bromine ad-atom on a single freestanding sheet of 2H-phase WS2 | rev-vdW-DF2 (remark: not checked against measurements) | binding energy of the free neutral atom to the sheet (positive if bound): 0.78 eV